With r2SCAN+rVV10, we obtain for Be4P2Se (I-4m2) an atomic volume of 14.2 Å³/atom.

Calculations on ScCuSi (P6₃mc, hexagonal) with r2SCAN yield an atomic volume of 15.6 Å³/atom.